Computed values

Compound; Space group; System; Functional; Result
trigonal ZnGeTeO6; P312; -; a learned potential, on slabs that it relaxed and DFT didn't; "mean surface energy γ of the equilibrium morphology (slabs relaxed by ML force field, not by DFT) 1.237 J m⁻²; area fraction of the dominant facet family in the Wulff shape (MLIP-relaxed slabs, no DFT relaxation) 30 %; equilibrium crystal shape (ECS) flatness (slabs relaxed by ML potential, not DFT) 1.88; elongation of the Wulff polyhedron based on surface slabs relaxed by a machine-learned force field instead of DFT 1; sphericity of the equilibrium crystal shape from slabs relaxed with a machine-learning potential rather than DFT 0.90"
orthorhombic SrEr2O4; Pnma; -; a learned potential, on slabs that it relaxed and DFT didn't; "mean surface energy γ of the equilibrium morphology (slabs relaxed by ML force field, not by DFT) 1.36 J m⁻²; area fraction of the dominant facet family in the Wulff shape (MLIP-relaxed slabs, no DFT relaxation) 33 %; equilibrium crystal shape (ECS) flatness (slabs relaxed by ML potential, not DFT) 1.1; elongation of the Wulff polyhedron based on surface slabs relaxed by a machine-learned force field instead of DFT 1.087; sphericity of the equilibrium crystal shape from slabs relaxed with a machine-learning potential rather than DFT 0.93"
Sr2Zn2As3; C2/m; -; a learned potential, on slabs that it relaxed and DFT didn't; "mean surface energy γ of the equilibrium morphology (slabs relaxed by ML force field, not by DFT) 0.73 J m⁻²; area fraction of the dominant facet family in the Wulff shape (MLIP-relaxed slabs, no DFT relaxation) 29 %; equilibrium crystal shape (ECS) flatness (slabs relaxed by ML potential, not DFT) 1.04; elongation of the Wulff polyhedron based on surface slabs relaxed by a machine-learned force field instead of DFT 1.166; sphericity of the equilibrium crystal shape from slabs relaxed with a machine-learning potential rather than DFT 0.91"
tetragonal Pm4HgSe3; I4/mmm; face: (0 0 1); a learned potential, on slabs that it relaxed and DFT didn't; "mean surface energy γ of the equilibrium morphology (slabs relaxed by ML force field, not by DFT) 0.86 J m⁻²; area fraction of the dominant facet family in the Wulff shape (MLIP-relaxed slabs, no DFT relaxation) 63 %; equilibrium crystal shape (ECS) flatness (slabs relaxed by ML potential, not DFT) 1; elongation of the Wulff polyhedron based on surface slabs relaxed by a machine-learned force field instead of DFT 1; sphericity of the equilibrium crystal shape from slabs relaxed with a machine-learning potential rather than DFT 0.82; proportion of the equilibrium habit covered by {001} faces, based on MLP-relaxed slabs without DFT re-relaxation 31 %"
tetragonal W3B2; P4/mbm; -; a learned potential, on slabs that it relaxed and DFT didn't; "mean surface energy γ of the equilibrium morphology (slabs relaxed by ML force field, not by DFT) 3.371 J m⁻²; area fraction of the dominant facet family in the Wulff shape (MLIP-relaxed slabs, no DFT relaxation) 35 %; equilibrium crystal shape (ECS) flatness (slabs relaxed by ML potential, not DFT) 1.05; elongation of the Wulff polyhedron based on surface slabs relaxed by a machine-learned force field instead of DFT 1; sphericity of the equilibrium crystal shape from slabs relaxed with a machine-learning potential rather than DFT 0.96"
tetragonal SrAg8Ga4; I4/mmm; -; a learned potential, on slabs that it relaxed and DFT didn't; "mean surface energy γ of the equilibrium morphology (slabs relaxed by ML force field, not by DFT) 1.11 J m⁻²; area fraction of the dominant facet family in the Wulff shape (MLIP-relaxed slabs, no DFT relaxation) 19 %; equilibrium crystal shape (ECS) flatness (slabs relaxed by ML potential, not DFT) 1.113; elongation of the Wulff polyhedron based on surface slabs relaxed by a machine-learned force field instead of DFT 1; sphericity of the equilibrium crystal shape from slabs relaxed with a machine-learning potential rather than DFT 0.98"
monoclinic Hf3SnO8; P2; -; a learned potential, on slabs that it relaxed and DFT didn't; "mean surface energy γ of the equilibrium morphology (slabs relaxed by ML force field, not by DFT) 1.74 J m⁻²; area fraction of the dominant facet family in the Wulff shape (MLIP-relaxed slabs, no DFT relaxation) 30 %; equilibrium crystal shape (ECS) flatness (slabs relaxed by ML potential, not DFT) 1.1; elongation of the Wulff polyhedron based on surface slabs relaxed by a machine-learned force field instead of DFT 1.03; sphericity of the equilibrium crystal shape from slabs relaxed with a machine-learning potential rather than DFT 0.94"
KCr3S5; C2/m; -; a learned potential, on slabs that it relaxed and DFT didn't; "mean surface energy γ of the equilibrium morphology (slabs relaxed by ML force field, not by DFT) 0.78 J m⁻²; area fraction of the dominant facet family in the Wulff shape (MLIP-relaxed slabs, no DFT relaxation) 29 %; equilibrium crystal shape (ECS) flatness (slabs relaxed by ML potential, not DFT) 1.27; elongation of the Wulff polyhedron based on surface slabs relaxed by a machine-learned force field instead of DFT 1.04; sphericity of the equilibrium crystal shape from slabs relaxed with a machine-learning potential rather than DFT 0.91"